Computed values

substitutional Pd on the Cu site in amorphous Cu₅₀Ta₅₀, mean across local environments, one per site
functional: RPBE on r²SCAN geometries
remark: the same calculation in r2SCAN missed its lab check; a learned potential made the glass; only 2 sites gave a value; sites were chosen for an easy hop of the host's atom
vacancy-hop activation energy relative to Cu self-diffusion (migration barrier difference minus binding energy): -0.09 eV

FeCl2(10-14), reaction Fe(py)* + 2 Cl* → Fe vacancy + FeCl2(py)(g) (py = pyridine) at a top Fe atom (originally bonded to 5 Cl), 1.50 nm² cell
functional: RPBE//r²SCAN+rVV10
remark: not checked against measurements; includes a rearrangement of the surface; its electronic state is in doubt; the vacancy's form may be peculiar to r2SCAN+rVV10
E_des(etch product): -0.29 eV

Al₂SiO₅ (amorphous), reaction Si-O + HCl → Si-Cl + H-O of one molecule with one Si-O bond, transition state for attack on a representative 1.61 Å Si–O bond, attacked Si coordinated by 4 O, leaving O by 2 Si at 144° to that bond
functional: r²SCAN+rVV10
remark: a learned potential made the glass; other bonds change too
d(Si–O) between the attacked and leaving atoms: 2.44 Å
Si–Cl_mol distance at the attacked Si: 2.12 Å
separation of the migrating hydrogen from the molecule-derived chlorine: 2.28 Å
O(leaving)–H(transferred) distance: 0.98 Å

a-In₂O₃, O atom (neighbours In at 2.06 Å (which has 5 O), In at 2.07 Å (5 O), In at 2.07 Å (6 O); 2.51 Å from the defect) at an O vacancy (charge 0; the missing O was bonded to 4 In; nearest metals In at 1.9 Å, In at 2.0 Å, In at 2.4 Å, In at 2.5 Å and In at 3.6 Å)
functional: LAK with a full core hole on r²SCAN geometries
remark: such values missed their lab check; a learned potential made the glass; it may ionize in a larger cell
shift in the O K-edge absorption threshold with respect to the same atom without the defect: -0.10 eV
shift of the intensity-weighted mean energy of the O K-edge absorption vs. the same atom with the defect absent: -0.06 eV

RuAl in Pm3̄m, P on Al's site near Al on Ru's site
functional: PBEsol + defect scattering theory
remark: not checked against measurements
dρ_0/dc (c → 0): 9.41 μΩ cm per at.%

zinc-blende ZnS, N_S defect
functional: hybrid DFT (HSE06)
remark: not converged with the cell's size; a lower state may be missing; not checked against measurements
zero-phonon transition energy for electron capture by the q = 0 defect: 3.10 eV
Franck–Condon shift for electron capture at charge 0: 0.50 eV
mean phonon energy Eph for capture of an electron by the 0 charge state: 35 meV
Huang–Rhys factor S (lower bound, electron capture, q = 0): 14.2
configuration-coordinate crossing-point barrier for electron capture by the 0 charge state: 3.41 eV
emission maximum assuming radiative electron capture by a center of charge 0: 2.60 eV

OsAl in Pm3̄m, vacancy-mediated Au diffusion, substitutional on the Al site, paired with V_Al
functional: DFT (r2SCAN)
q_Bader(Au) at the transition state: -1.27 e
transition-state gold magnetic moment: 0 μ_B
relaxation volume ΔV_rel at the transition state: 8.8 Å^3
minimum Au-Al distance at the transition state: 2.63 Å
minimum Au-Os distance at the transition state: 2.71 Å

SiH₂I₂* → SiH₂I* + I* over Si-terminated tetragonal WSi₂(112) in the presence of 4.8 CH₃ per nm², supercell area of 1.24 nm²
functional: harmonic transition-state theory on r²SCAN+rVV10//rev-vdW-DF2
remark: the same calculation in rev-vdW-DF2 missed its lab check on clean surfaces' barriers; the surface itself rearranges; the barrier may be too high, as the path starts above the reactants' lowest state; the layer rearranges into a higher form than its reference, and a lower one may exist
base-10 logarithm of the per-site reverse rate constant in s⁻¹ at 300 °C and unit coverages: -0.8